Relaxed structures from a DFT study of CH3CHCHC adsorbed on Co/Si-terminated CoSi2(110)

They can include metastable forms and reference structures, such as a clean host or a free molecule. Learned potentials proposed many of the starting structures, and made any amorphous part.

A slab (C4Co30H5Si60), relaxed in rev-vdW-DF2 with the first 54 atoms held:
99
Lattice="11.3475 0 0 -3.7825 10.6985 0 0 0 25" pbc="T T F"
Co 0 0 6
Si 6.935 0.446 6
Si 9.456 1.337 6
Co 5.043 1.783 6
Si 0.63 2.229 6
Si 3.152 3.12 6
Co -1.261 3.566 6
Si 5.674 4.012 6
Si 8.195 4.904 6
Co 3.783 5.349 6
Si -0.63 5.795 6
Si 1.891 6.687 6
Co -2.522 7.132 6
Si 4.413 7.578 6
Si 6.935 8.47 6
Co 2.522 8.915 6
Si -1.891 9.361 6
Si 0.63 10.253 6
Si 1.261 0.446 7.891
Co 8.195 0.892 7.891
Si 3.783 1.337 7.891
Si 6.304 2.229 7.891
Co 1.891 2.675 7.891
Si 8.826 3.12 7.891
Si 0 4.012 7.891
Co 6.935 4.458 7.891
Si 2.522 4.904 7.891
Si 5.043 5.795 7.891
Co 0.63 6.241 7.891
Si 7.565 6.687 7.891
Si -1.261 7.578 7.891
Co 5.674 8.024 7.891
Si 1.261 8.47 7.891
Si 3.782 9.361 7.891
Co -0.63 9.807 7.891
Si 6.304 10.253 7.891
Co 0 0 9.783
Si 6.935 0.446 9.783
Si 9.456 1.337 9.783
Co 5.043 1.783 9.783
Si 0.63 2.229 9.783
Si 3.152 3.12 9.783
Co -1.261 3.566 9.783
Si 5.674 4.012 9.783
Si 8.195 4.904 9.783
Co 3.783 5.349 9.783
Si -0.63 5.795 9.783
Si 1.891 6.687 9.783
Co -2.522 7.132 9.783
Si 4.413 7.578 9.783
Si 6.935 8.47 9.783
Co 2.522 8.915 9.783
Si -1.891 9.361 9.783
Si 0.63 10.253 9.783
Co 8.201 0.901 11.616
Co 1.905 2.683 11.626
Co 6.927 4.459 11.6
Co 5.663 7.998 11.623
Si 1.218 0.458 11.706
Si 3.812 1.35 11.701
Si 6.295 2.22 11.691
Si 8.835 3.135 11.705
Si -0.007 3.987 11.705
Si 2.562 4.887 11.722
Si 5.007 5.777 11.737
Co 0.656 6.235 11.692
Si 7.575 6.682 11.711
Si -1.265 7.578 11.693
Si 1.263 8.497 11.67
Si 3.787 9.366 11.681
Co -0.638 9.825 11.675
Si 6.298 10.235 11.691
Si 6.946 0.489 13.541
Si 5.935 4.029 13.534
Si -0.677 5.786 13.505
Si 1.999 6.755 13.463
Co 2.535 8.953 13.536
Si -1.944 9.357 13.493
Si 0.697 10.309 13.501
Si 9.38 1.316 13.556
Co 5.053 1.845 13.635
Si 0.602 2.202 13.621
Si 2.912 2.841 13.594
Co 10.079 3.557 13.574
Si 8.175 4.894 13.625
Co 8.821 7.14 13.576
Si 4.443 7.603 13.584
Si 6.857 8.439 13.576
Co 7.513 10.674 13.57
Co 3.79 5.347 13.724
C 4.353 3.566 14.524
C 4.176 4.533 15.592
H 2.028 4.604 15.56
C 2.939 5.164 15.803
H 5.055 4.898 16.136
H 2.003 6.993 16.483
C 2.79 6.286 16.787
H 3.727 6.852 16.899
H 2.505 5.886 17.774

A slab (C4Co30H5Si60), relaxed in rev-vdW-DF2 with the first 54 atoms held:
99
Lattice="11.3475 0 0 -3.7825 10.6985 0 0 0 25" pbc="T T F"
Co 0 0 6
Si 6.935 0.446 6
Si 9.456 1.337 6
Co 5.043 1.783 6
Si 0.63 2.229 6
Si 3.152 3.12 6
Co -1.261 3.566 6
Si 5.674 4.012 6
Si 8.195 4.904 6
Co 3.783 5.349 6
Si -0.63 5.795 6
Si 1.891 6.687 6
Co -2.522 7.132 6
Si 4.413 7.578 6
Si 6.935 8.47 6
Co 2.522 8.915 6
Si -1.891 9.361 6
Si 0.63 10.253 6
Si 1.261 0.446 7.891
Co 8.195 0.892 7.891
Si 3.783 1.337 7.891
Si 6.304 2.229 7.891
Co 1.891 2.675 7.891
Si 8.826 3.12 7.891
Si 0 4.012 7.891
Co 6.935 4.458 7.891
Si 2.522 4.904 7.891
Si 5.043 5.795 7.891
Co 0.63 6.241 7.891
Si 7.565 6.687 7.891
Si -1.261 7.578 7.891
Co 5.674 8.024 7.891
Si 1.261 8.47 7.891
Si 3.782 9.361 7.891
Co -0.63 9.807 7.891
Si 6.304 10.253 7.891
Co 0 0 9.783
Si 6.935 0.446 9.783
Si 9.456 1.337 9.783
Co 5.043 1.783 9.783
Si 0.63 2.229 9.783
Si 3.152 3.12 9.783
Co -1.261 3.566 9.783
Si 5.674 4.012 9.783
Si 8.195 4.904 9.783
Co 3.783 5.349 9.783
Si -0.63 5.795 9.783
Si 1.891 6.687 9.783
Co -2.522 7.132 9.783
Si 4.413 7.578 9.783
Si 6.935 8.47 9.783
Co 2.522 8.915 9.783
Si -1.891 9.361 9.783
Si 0.63 10.253 9.783
Co 1.889 2.676 11.631
Si 0.041 4.037 11.617
Co 0.625 6.263 11.616
Co 5.679 8.02 11.634
Co -0.635 9.804 11.612
Si 1.26 0.452 11.69
Co 8.208 0.89 11.652
Si 3.775 1.328 11.697
Si 6.264 2.204 11.734
Si 8.877 3.103 11.711
Si 2.519 4.909 11.678
Si 5.039 5.808 11.679
Si 7.569 6.694 11.689
Si -1.274 7.587 11.69
Si 1.259 8.483 11.678
Si 3.791 9.36 11.702
Si 6.309 10.257 11.723
Co 6.927 4.425 11.764
Si 8.36 4.96 13.42
Si 6.857 0.412 13.498
Co -1.084 3.673 13.485
Co 3.765 5.354 13.527
Si 1.874 6.682 13.531
Si 4.396 7.58 13.534
Si 6.925 8.477 13.525
Co 2.488 8.893 13.53
Si -1.836 9.392 13.549
Si 9.545 1.413 13.579
Co 4.913 1.711 13.607
Si 0.683 2.217 13.612
Si 3.086 3.14 13.558
Si 5.587 3.956 13.569
Si -0.566 5.896 13.59
Co -2.513 7.179 13.572
Si 0.569 10.198 13.569
Co -3.732 10.69 13.551
C 7.963 1.439 14.603
C 7.474 2.547 15.235
C 6.042 2.932 15.247
H 5.415 1.954 15.295
H 8.16 3.261 15.716
H 4.528 4.057 16.357
C 5.58 3.754 16.458
H 6.185 4.669 16.552
H 5.688 3.169 17.385

A slab (C4Co30H5Si60), relaxed in rev-vdW-DF2 with the first 54 atoms held:
99
Lattice="11.3475 0 0 -3.7825 10.6985 0 0 0 25" pbc="T T F"
Co 0 0 6
Si 6.935 0.446 6
Si 9.456 1.337 6
Co 5.043 1.783 6
Si 0.63 2.229 6
Si 3.152 3.12 6
Co -1.261 3.566 6
Si 5.674 4.012 6
Si 8.195 4.904 6
Co 3.783 5.349 6
Si -0.63 5.795 6
Si 1.891 6.687 6
Co -2.522 7.132 6
Si 4.413 7.578 6
Si 6.935 8.47 6
Co 2.522 8.915 6
Si -1.891 9.361 6
Si 0.63 10.253 6
Si 1.261 0.446 7.891
Co 8.195 0.892 7.891
Si 3.783 1.337 7.891
Si 6.304 2.229 7.891
Co 1.891 2.675 7.891
Si 8.826 3.12 7.891
Si 0 4.012 7.891
Co 6.935 4.458 7.891
Si 2.522 4.904 7.891
Si 5.043 5.795 7.891
Co 0.63 6.241 7.891
Si 7.565 6.687 7.891
Si -1.261 7.578 7.891
Co 5.674 8.024 7.891
Si 1.261 8.47 7.891
Si 3.782 9.361 7.891
Co -0.63 9.807 7.891
Si 6.304 10.253 7.891
Co 0 0 9.783
Si 6.935 0.446 9.783
Si 9.456 1.337 9.783
Co 5.043 1.783 9.783
Si 0.63 2.229 9.783
Si 3.152 3.12 9.783
Co -1.261 3.566 9.783
Si 5.674 4.012 9.783
Si 8.195 4.904 9.783
Co 3.783 5.349 9.783
Si -0.63 5.795 9.783
Si 1.891 6.687 9.783
Co -2.522 7.132 9.783
Si 4.413 7.578 9.783
Si 6.935 8.47 9.783
Co 2.522 8.915 9.783
Si -1.891 9.361 9.783
Si 0.63 10.253 9.783
Co 8.18 0.932 11.606
Si 8.8 3.175 11.646
Co 6.888 4.432 11.603
Co 0.678 6.254 11.598
Si -1.247 7.495 11.64
Si 1.201 0.439 11.743
Si 3.743 1.286 11.709
Si 6.24 2.201 11.727
Co 1.871 2.674 11.671
Si -0.01 4.066 11.655
Si 2.557 4.902 11.708
Si 5.043 5.834 11.709
Si 7.594 6.622 11.655
Co 5.771 8.08 11.709
Si 1.304 8.495 11.723
Si 3.825 9.374 11.699
Co -0.71 9.757 11.707
Si 6.309 10.315 11.695
Si 9.296 1.601 13.538
Si 0.468 2.407 13.487
Si 3.144 3.112 13.548
Co 9.984 3.848 13.543
Co 9.002 6.616 13.486
Si 1.942 6.711 13.541
Si 7.002 0.505 13.57
Co 4.984 1.695 13.58
Si 5.636 3.949 13.562
Co 3.802 5.351 13.56
Si 4.551 7.581 13.639
Co 2.627 8.941 13.573
Si 0.607 10.138 13.611
Co 11.118 0.285 13.662
Si 7.879 4.676 13.703
Si -0.251 5.83 13.703
Si 7.056 7.983 13.713
Si -1.505 8.822 13.725
C -3.153 9.336 14.437
H 5.796 9.976 15.487
C -3.42 10.273 15.474
C 6.599 10.695 15.703
H 1.191 0.092 15.974
H 9.094 1.544 16.51
C 10.061 1.062 16.712
H -0.513 1.845 16.733
H 9.999 0.613 17.718

A slab (C4Co30H5Si60), relaxed in rev-vdW-DF2 with the first 54 atoms held:
99
Lattice="11.3475 0 0 -3.7825 10.6985 0 0 0 25" pbc="T T F"
Co 0 0 6
Si 6.935 0.446 6
Si 9.456 1.337 6
Co 5.043 1.783 6
Si 0.63 2.229 6
Si 3.152 3.12 6
Co -1.261 3.566 6
Si 5.674 4.012 6
Si 8.195 4.904 6
Co 3.783 5.349 6
Si -0.63 5.795 6
Si 1.891 6.687 6
Co -2.522 7.132 6
Si 4.413 7.578 6
Si 6.935 8.47 6
Co 2.522 8.915 6
Si -1.891 9.361 6
Si 0.63 10.253 6
Si 1.261 0.446 7.891
Co 8.195 0.892 7.891
Si 3.783 1.337 7.891
Si 6.304 2.229 7.891
Co 1.891 2.675 7.891
Si 8.826 3.12 7.891
Si 0 4.012 7.891
Co 6.935 4.458 7.891
Si 2.522 4.904 7.891
Si 5.043 5.795 7.891
Co 0.63 6.241 7.891
Si 7.565 6.687 7.891
Si -1.261 7.578 7.891
Co 5.674 8.024 7.891
Si 1.261 8.47 7.891
Si 3.782 9.361 7.891
Co -0.63 9.807 7.891
Si 6.304 10.253 7.891
Co 0 0 9.783
Si 6.935 0.446 9.783
Si 9.456 1.337 9.783
Co 5.043 1.783 9.783
Si 0.63 2.229 9.783
Si 3.152 3.12 9.783
Co -1.261 3.566 9.783
Si 5.674 4.012 9.783
Si 8.195 4.904 9.783
Co 3.783 5.349 9.783
Si -0.63 5.795 9.783
Si 1.891 6.687 9.783
Co -2.522 7.132 9.783
Si 4.413 7.578 9.783
Si 6.935 8.47 9.783
Co 2.522 8.915 9.783
Si -1.891 9.361 9.783
Si 0.63 10.253 9.783
Co 8.214 0.889 11.629
Co 6.874 4.466 11.607
Co 0.663 6.228 11.612
Co 5.694 8.028 11.605
Si 1.248 0.449 11.705
Si 3.769 1.301 11.657
Si 6.315 2.224 11.66
Si 8.767 3.14 11.653
Si -0.029 4.021 11.742
Si 2.547 4.917 11.699
Si 4.999 5.82 11.725
Si 7.563 6.669 11.682
Si -1.26 7.534 11.701
Si 1.289 8.47 11.695
Si 3.785 9.355 11.696
Co -0.644 9.773 11.677
Si 6.297 10.248 11.658
Co 1.869 2.678 11.769
Si 6.96 0.435 13.538
Co 5.082 1.783 13.484
Si 3.262 3.118 13.516
Co 9.859 3.77 13.512
Si 4.537 7.653 13.548
Si -1.999 9.27 13.5
Si 0.71 10.27 13.491
Co 7.49 10.655 13.502
Si 9.424 1.446 13.553
Si 5.615 4.064 13.577
Si -0.495 5.864 13.586
Si 1.771 6.726 13.583
Co 8.832 6.964 13.562
Si 6.948 8.384 13.572
Co 2.567 8.877 13.588
Si 0.448 2.274 13.653
Si 7.867 4.872 13.668
Co 3.702 5.526 13.679
C 2.581 4.369 14.7
C 0.977 2.68 15.532
C 1.504 4.082 15.471
H 1.807 1.976 15.722
H 0.95 4.849 16.03
H -1.007 3.122 16.329
H 10.823 1.422 16.501
C -0.151 2.456 16.532
H 0.202 2.661 17.556

A slab (C4Co30H5Si60), relaxed in rev-vdW-DF2 with the first 54 atoms held:
99
Lattice="11.3475 0 0 -3.7825 10.6985 0 0 0 25" pbc="T T F"
Co 0 0 6
Si 6.935 0.446 6
Si 9.456 1.337 6
Co 5.043 1.783 6
Si 0.63 2.229 6
Si 3.152 3.12 6
Co -1.261 3.566 6
Si 5.674 4.012 6
Si 8.195 4.904 6
Co 3.783 5.349 6
Si -0.63 5.795 6
Si 1.891 6.687 6
Co -2.522 7.132 6
Si 4.413 7.578 6
Si 6.935 8.47 6
Co 2.522 8.915 6
Si -1.891 9.361 6
Si 0.63 10.253 6
Si 1.261 0.446 7.891
Co 8.195 0.892 7.891
Si 3.783 1.337 7.891
Si 6.304 2.229 7.891
Co 1.891 2.675 7.891
Si 8.826 3.12 7.891
Si 0 4.012 7.891
Co 6.935 4.458 7.891
Si 2.522 4.904 7.891
Si 5.043 5.795 7.891
Co 0.63 6.241 7.891
Si 7.565 6.687 7.891
Si -1.261 7.578 7.891
Co 5.674 8.024 7.891
Si 1.261 8.47 7.891
Si 3.782 9.361 7.891
Co -0.63 9.807 7.891
Si 6.304 10.253 7.891
Co 0 0 9.783
Si 6.935 0.446 9.783
Si 9.456 1.337 9.783
Co 5.043 1.783 9.783
Si 0.63 2.229 9.783
Si 3.152 3.12 9.783
Co -1.261 3.566 9.783
Si 5.674 4.012 9.783
Si 8.195 4.904 9.783
Co 3.783 5.349 9.783
Si -0.63 5.795 9.783
Si 1.891 6.687 9.783
Co -2.522 7.132 9.783
Si 4.413 7.578 9.783
Si 6.935 8.47 9.783
Co 2.522 8.915 9.783
Si -1.891 9.361 9.783
Si 0.63 10.253 9.783
Co 8.189 0.898 11.635
Co 6.944 4.463 11.617
Co 0.615 6.239 11.621
Co 5.673 8.019 11.625
Si 1.258 0.443 11.686
Si 3.79 1.336 11.695
Si 6.284 2.238 11.706
Co 1.894 2.684 11.665
Si 8.836 3.127 11.695
Si -0.02 4.015 11.694
Si 2.531 4.931 11.704
Si 5.035 5.783 11.703
Si 7.576 6.686 11.694
Si -1.279 7.564 11.697
Si 1.294 8.456 11.71
Si 3.781 9.36 11.699
Co -0.624 9.795 11.67
Si 6.305 10.254 11.689
Si 6.963 0.459 13.54
Si 9.459 1.373 13.523
Si 0.55 2.235 13.496
Si 3.17 3.133 13.511
Si 6.951 8.445 13.53
Si -1.956 9.309 13.499
Si 0.672 10.249 13.507
Co 11.34 0 13.55
Co 5.034 1.775 13.577
Co 10.059 3.623 13.592
Si 5.679 4.018 13.621
Si 7.952 4.799 13.592
Co 3.786 5.365 13.572
Si -0.389 5.872 13.584
Si 1.883 6.688 13.624
Co 8.831 7.069 13.589
Si 4.483 7.595 13.55
Co 2.561 8.916 13.583
C 9.447 5.358 14.588
C -1.88 5.436 16.059
H 7.394 5.282 16.398
H -0.891 5.554 16.518
C 8.384 5.388 16.859
C 8.429 5.471 18.346
H -1.891 5.579 18.718
H 7.835 6.326 18.71
H 7.986 4.571 18.804
